dehydrated a-SiO₂ surface carrying free OH groups (1.4 per nm²) alongside strained, exposed Si atoms, C atom (in C9H17N2Zr; bonded to H, 2 C and Zr; one of 5 alike) of reacted ZrCp(NMe2)3 (split into C9H17N2Zr (on O) and C2H6N (on Si)), coverage 0.69 per nm² by r2SCAN+rVV10 (remark: one small patch, and a learned potential made the glass; the surface is metastable, as it has a lower form; other products may be lower) → internuclear distance of the carbon-hydrogen bond 1.08 Å, shortest C–C bond 1.41 Å, max. C-C bond distance 1.42 Å, internuclear distance of the carbon-zirconium bond 2.58 Å, Δz above the uppermost heavy atom of the adsorbate-free surface 2.2 Å
Ir(111)-(2×2) with 0.25 ML of O in fcc sites, C atom (in C6H15O3Si; bonded to 3 H and C; 5.3 Å above the adsorbate-free surface's top heavy atom; one of 2 alike) of reacted Si(OEt)4 (split into C6H15O3Si (on Ir and O) and C2H5O (on Ir)), coverage 0.98 per nm² by r2SCAN+rVV10 (remark: other products may be lower) → internuclear distance of the carbon-hydrogen bond 1.09 Å, internuclear distance of the carbon-carbon bond 1.51 Å
bare RuAl(110), C atom (in C10H8Co; bonded to H, 2 C and Co; one of 8 alike) of reacted CoCp2 (split into C10H8Co (on Ru) and 2 × H (on Ru)), coverage 1.00 per nm² by r2SCAN+rVV10 (remark: other products may be lower) → internuclear distance of the carbon-hydrogen bond 1.08 Å, shortest C–C bond 1.42 Å, max. C-C bond distance 1.47 Å, internuclear distance of the carbon-cobalt bond 2.03 Å, Δz above the uppermost heavy atom of the adsorbate-free surface 2.8 Å
pristine (0001) facet of α-phase Al₂O₃, C atom (bonded to 3 H and C; C-C 1.55 Å; one of 3 alike) of intact adsorbed W(NtBu)2(NMe2)2, coverage 0.73 per nm² by r2SCAN+rVV10 → internuclear distance of the carbon-hydrogen bond 1.09 Å, Δz above the uppermost heavy atom of the adsorbate-free surface 5.8 Å